c-CCCH2CH2CCHCH2CH2/Ir(211)
functional: rev-vdW-DF2
shortest C–Ir bond length between adsorbate and surface: 2.01 Å
longest C–C bond in the adsorbed species: 1.56 Å